{"compound": "K3Y2BiO6", "space_group": "No. 12", "method": "r2SCAN", "minimum Y–O interatomic distance [Å]": 2.31, "minimum Bi–O interatomic distance [Å]": 2.42, "minimum K–O interatomic distance [Å]": 2.72}
{"compound": "K3SmAs2S8", "space_group": "No. 15", "method": "r2SCAN+rVV10", "potassium 3p occupation number per atom": 6.0, "potassium 3p band centre (filled states only, valence band top at zero) [eV]": -12.83, "samarium 5d occupation number per atom": 1.8, "arsenic 4s occupation number per atom": 1.4, "arsenic 4s band centre (filled states only, valence band top at zero) [eV]": -12.90, "arsenic 4p occupation number per atom": 2.7}
{"compound": "Ni2SnBi", "space_group": "No. 59", "method": "r2SCAN", "remark": "metallic, and in good metals electrons carry most of the heat", "B/G": 2.21, "longitudinal wave speed c_L [km/s]": 4.20, "transverse acoustic velocity [km/s]": 2.23, "average speed of sound [km/s]": 2.49, "characteristic Debye temperature Θ [K]": 283, "minimum lattice thermal conductivity κ_min [W/m-K]": 0.70}
{"compound": "Li2SnVBr6", "space_group": "No. 146", "method": "HSE06", "maximum absolute site-projected moment within V spheres [μ_B]": 2.59}
{"compound": "Cs2MgCdBr6", "space_group": "No. 166", "method": "r2SCAN + spin-orbit coupling", "valence-band spin splitting Δ_v [meV]": 0.00, "valence-band spin-splitting coefficient α [eV Å]": 0.00, "conduction-band spin splitting [meV]": 0.00, "conduction-band spin-splitting coefficient α [eV Å]": 0.00}
{"compound": "La2Ni3RhSb4", "space_group": "No. 115", "method": "r2SCAN", "density of states at the Fermi level with spin-orbit coupling [per eV per atom]": 0.50}
{"compound": "K3Co2PaO6", "space_group": "C2/m", "method": "r2SCAN+U", "E_above_hull [meV per atom]": 58, "crystallographic density D_x [g/cm3]": 5.51, "formation energy with SOC [eV per atom]": -2.206}
{"compound": "Y3Ni2Ga7", "space_group": "No. 65", "method": "r2SCAN", "C44 [GPa]": 47.5, "C55 [GPa]": 53.7, "C66 [GPa]": 57.7}
{"compound": "Ag2CuPuO6", "space_group": "No. 12", "method": "r2SCAN", "ΔE_f [eV per atom]": -1.24}
{"compound": "C11H8N2", "space_group": "No. 43", "method": "r2SCAN+rVV10", "CBM effective mass [m_0]": 8.10}
{"compound": "K2Bi(IO3)5", "space_group": "No. 39", "method": "r2SCAN", "C11 [GPa]": 55.3, "C12 [GPa]": 25.9, "C13 [GPa]": 8.2, "C22 [GPa]": 69.1, "C23 [GPa]": 23.0, "C33 [GPa]": 57.3}
{"compound": "BaMgAu2", "space_group": "No. 62", "method": "r2SCAN", "Ba 5d partial density of states at the Fermi level per eV per Ba atom": 0.74, "Au 5d partial density of states at the Fermi level per eV per Au atom": 0.047}